Simulation summary

| crystal | space group | system | functional | remark | result |
|---|---|---|---|---|---|
| BaAlSi | P-6m2 | on the lattice of BaAlGe | PBEsol | - | mean nearest-neighbour distance 2.855 angstrom; average nearest-neighbor distance at the 3-coordinate Si site 2.502 angstrom |
| ordered In$_{0.5}$Ga$_{0.5}$N | No. 160 | +3% strain along [0001], no Poisson relaxation | PBEsol | - | mean nearest-neighbour distance 2.016 angstrom; shortest Ga–neighbor distance in the first coordination shell 1.954 angstrom; distance from gallium to the furthest atom in its first coordination sphere 2.036 angstrom |
| AlBN$_{2}$ | No. 8 | (001) in-plane biaxial strain of +1%, no out-of-plane cell relaxation | rev-vdW-DF2 | - | mean nearest-neighbour distance 1.599 angstrom; shortest Al–neighbor distance in the first coordination shell 1.861 angstrom; distance from aluminum to the furthest atom in its first coordination sphere 1.935 angstrom |
| TaTi$_{2}$C$_{3}$ | No. 164 | with the lattice vectors of ZrTi$_{2}$C$_{3}$ | PBEsol | - | mean nearest-neighbour distance 2.209 angstrom; average nearest-neighbor distance at the 6-coordinate Ta site 2.224 angstrom |
| Ag | Fm-3m | +3% shear strain between [110] and [001] | PBEsol | - | mean nearest-neighbour distance 2.835 angstrom; shortest Ag–neighbor distance in the first coordination shell 2.835 angstrom; distance from silver to the furthest atom in its first coordination sphere 2.896 angstrom |
| BAsO$_{4}$ | No. 82 | with the lattice vectors of BPO$_{4}$ | PBEsol | - | mean nearest-neighbour distance 1.506 angstrom; average nearest-neighbor distance at the 4-coordinate As site 1.709 angstrom |
| C15 YPt$_{2}$ | - | with the lattice vectors of YIr$_{2}$ | PBEsol | - | mean nearest-neighbour distance 2.802 angstrom; average nearest-neighbor distance at the 6-coordinate Pt site 2.649 angstrom |
| ordered Ge$_{0.25}$Si$_{0.75}$ | No. 115 | (001) in-plane biaxial strain of -2.4%, no out-of-plane cell relaxation | r²SCAN | - | mean nearest-neighbour distance 2.332 angstrom; shortest Si–neighbor distance in the first coordination shell 2.324 angstrom; distance from silicon to the furthest atom in its first coordination sphere 2.355 angstrom |
| Cu3Au-type PdCu$_{3}$ | - | (001) in-plane biaxial strain of +1.6%, no out-of-plane cell relaxation | PBEsol | - | mean nearest-neighbour distance 2.604 angstrom; shortest Cu–neighbor distance in the first coordination shell 2.604 angstrom; distance from copper to the furthest atom in its first coordination sphere 2.625 angstrom |
| ordered Mg$_{0.5}$Zn$_{0.5}$S$_{0.5}$Se$_{0.5}$ | No. 156 | (0001) in-plane biaxial strain of -1.5%, no out-of-plane cell relaxation | PBEsol | - | mean nearest-neighbour distance 2.393 angstrom; shortest Se–neighbor distance in the first coordination shell 2.418 angstrom; distance from selenium to the furthest atom in its first coordination sphere 2.480 angstrom |
| AlAs | - | +1% strain along [001], no Poisson relaxation | PBEsol | - | mean nearest-neighbour distance 2.467 angstrom; shortest Al–neighbor distance in the first coordination shell 2.467 angstrom; distance from aluminum to the furthest atom in its first coordination sphere 2.467 angstrom |
| AgMo | No. 129 | with the lattice vectors of WMo | PBEsol | - | mean nearest-neighbour distance 2.629 angstrom; average nearest-neighbor distance at the 8-coordinate Ag site 2.763 angstrom |
| fluorite-type LuH$_{2}$ | - | (001) in-plane biaxial strain of +2.25%, no out-of-plane cell relaxation | PBEsol | - | mean nearest-neighbour distance 2.179 angstrom; shortest H–neighbor distance in the first coordination shell 2.179 angstrom; distance from hydrogen to the furthest atom in its first coordination sphere 2.179 angstrom |
| W$_{2}$VN$_{3}$ | No. 187 | with the lattice vectors of Nb$_{2}$VN$_{3}$ | PBEsol | - | mean nearest-neighbour distance 2.154 angstrom; average nearest-neighbor distance at the 6-coordinate W site 2.180 angstrom |
| body-centered cubic Li | - | (001) in-plane biaxial strain of -4.5%, no out-of-plane cell relaxation | PBEsol | - | mean nearest-neighbour distance 2.886 angstrom; shortest Li–neighbor distance in the first coordination shell 2.886 angstrom; distance from lithium to the furthest atom in its first coordination sphere 2.886 angstrom |
| TiGe$_{3}$ | No. 139 | - | PBEsol | - | mean nearest-neighbour distance 2.695 angstrom; unit-cell parameter a 3.811 angstrom; c 9.094 angstrom; average nearest-neighbor distance at the 12-coordinate Ge site 2.876 angstrom |
| AgNCO | R3m | on the lattice of NaNCO | r²SCAN | - | mean nearest-neighbour distance 1.483 angstrom; average nearest-neighbor distance at the 6-coordinate Ag site 2.443 angstrom |
| VO | No. 221 | with the lattice vectors of NbO | PBEsol | - | mean nearest-neighbour distance 2.094 angstrom; average nearest-neighbor distance at the 4-coordinate V site 2.094 angstrom |
| Mg$_{2}$ZnO$_{3}$ | No. 139 | (001) in-plane biaxial strain of +2.25%, no out-of-plane cell relaxation | PBEsol | - | mean nearest-neighbour distance 2.108 angstrom; shortest O–neighbor distance in the first coordination shell 2.094 angstrom; distance from oxygen to the furthest atom in its first coordination sphere 2.167 angstrom |
| ordered Ge$_{0.5}$Si$_{0.5}$C | No. 187 | under +2.25% shear between [11$\bar{2}$0] and [0001] | PBE+D3(BJ) | - | mean nearest-neighbour distance 1.827 angstrom; shortest Si–neighbor distance in the first coordination shell 1.827 angstrom; distance from silicon to the furthest atom in its first coordination sphere 1.827 angstrom |
| rock-salt ScS | Fm-3m | +3% biaxial strain in the (111) plane, other dimensions held | PBEsol | - | mean nearest-neighbour distance 2.625 angstrom; shortest S–neighbor distance in the first coordination shell 2.625 angstrom; distance from sulfur to the furthest atom in its first coordination sphere 2.625 angstrom |
| WAs | No. 109 | with the lattice vectors of NbAs | PBEsol | - | mean nearest-neighbour distance 2.604 angstrom; average nearest-neighbor distance at the 6-coordinate W site 2.607 angstrom |
| Pb$_{2}$SnS$_{2}$Se | No. 139 | (001) in-plane biaxial strain of +1.5%, no out-of-plane cell relaxation | PBEsol | - | mean nearest-neighbour distance 2.936 angstrom; shortest S–neighbor distance in the first coordination shell 2.895 angstrom; distance from sulfur to the furthest atom in its first coordination sphere 3.001 angstrom |
| NaNGeO | No. 160 | - | r²SCAN | doubtful | mean nearest-neighbour distance 1.854 angstrom; average nearest-neighbor distance at the 2-coordinate Ge site 1.658 angstrom |
| B2 ScRu | - | (001) in-plane biaxial strain of +1%, no out-of-plane cell relaxation | PBEsol | - | mean nearest-neighbour distance 2.761 angstrom; shortest Sc–neighbor distance in the first coordination shell 2.761 angstrom; distance from scandium to the furthest atom in its first coordination sphere 2.761 angstrom |
| α′-Ag$_{3}$In | No. 221 | -1.5% biaxial strain parallel to (001) | PBEsol | - | mean nearest-neighbour distance 2.883 angstrom; shortest In–neighbor distance in the first coordination shell 2.883 angstrom |
| ScAl$_{2}$N$_{3}$ | No. 119 | with the lattice vectors of GaAl$_{2}$N$_{3}$ | PBEsol | - | mean nearest-neighbour distance 1.890 angstrom; average nearest-neighbor distance at the 4-coordinate Sc site 2.014 angstrom |
| W | - | (111) in-plane biaxial strain of +2%, no out-of-plane cell relaxation | PBEsol | - | mean nearest-neighbour distance 2.732 angstrom; shortest W–neighbor distance in the first coordination shell 2.732 angstrom; distance from tungsten to the furthest atom in its first coordination sphere 2.780 angstrom |
| IrO$_{2}$ | No. 136 | (001) in-plane biaxial strain of +2.4%, no out-of-plane cell relaxation | PBEsol | - | mean nearest-neighbour distance 1.992 angstrom; shortest Ir–neighbor distance in the first coordination shell 1.992 angstrom; distance from iridium to the furthest atom in its first coordination sphere 2.010 angstrom |
| ordered Sc$_{0.5}$In$_{0.5}$N | No. 123 | under +5.4% shear between [001] and [110] | r²SCAN | - | mean nearest-neighbour distance 2.290 angstrom; shortest In–neighbor distance in the first coordination shell 2.290 angstrom; distance from indium to the furthest atom in its first coordination sphere 2.313 angstrom |
| AgSn | P-3m1 | on the lattice of AgAl | PBEsol | - | mean nearest-neighbour distance 2.690 angstrom; average nearest-neighbor distance at the 12-coordinate Sn site 2.897 angstrom |
| MgO | - | (111) in-plane biaxial strain of -3.6%, no out-of-plane cell relaxation | PBEsol | - | mean nearest-neighbour distance 2.058 angstrom; shortest O–neighbor distance in the first coordination shell 2.058 angstrom; distance from oxygen to the furthest atom in its first coordination sphere 2.058 angstrom |